Computed values

formula, space group, functional, lowest ω_opt(Γ) (< 0 if imaginary) [1/cm]
RhSi2, No. 225, HSE, 281.7